Simulation summary

| compound | symmetry | functional | remark | formation enthalpy [eV atom⁻¹] |
|---|---|---|---|---|
| Rh3Cu | Pmmm, no. 47 | AM05 | - | 0.06 |
| IrPS | Pmn21 | r²SCAN+rVV10 | doubtful: it includes the strain energy of another functional's geometry | -0.88 |
| Sn2VSe3Te3 | P3m1 | optB88-vdW | - | -0.25 |
| W4CoP | P4/mcc, no. 124 | GGA-PBE | - | -0.11 |